Calculated properties

compound & symmetry & theory & remark & highest Γ-point phonon frequency [1/cm] \\
\hline
Nb$_{5}$IrRh$_{4}$ & No. 123 & SevenNet-0 (machine-learned potential) & without LO-TO splitting & 182 \\
HBiSe2O6 & Cmc21 & SevenNet-l3i5+D3(BJ) (machine-learned potential) & without LO-TO splitting & 3630 \\
VPd$_{2}$Au$_{2}$ & No. 139 & PET-OMat-S (machine-learned potential) & without LO-TO splitting & 248 \\
TiSnS$_{4}$ & No. 14 & DFT-LDA & without LO-TO splitting & 356 \\
MgAg$_{2}$GeS$_{4}$ & No. 82 & GGA-PBEsol & without LO-TO splitting & 368 \\
Y$_{2}$SbTe & No. 166 & GGA-PBEsol & without LO-TO splitting & 183 \\
Sr3In2Sn2 & Immm & GGA-PBEsol & without LO-TO splitting & 191 \\
Ru$_{2}$CoNi & No. 166 & MACE-MPA-0 (machine-learned potential) & without LO-TO splitting & 199 \\
Mn5Ni & P-62m & MACE-MPA-0 (machine-learned potential) & without LO-TO splitting & 223 \\
CoCuO$_{3}$ & No. 148 & GGA-PBEsol & without LO-TO splitting & 610 \\
HfAg$_{3}$ & No. 129 & GGA-PBEsol & without LO-TO splitting & 168 \\
NbCo3 & Pmmn & MACE-MPA-0 (machine-learned potential) & without LO-TO splitting & 245 \\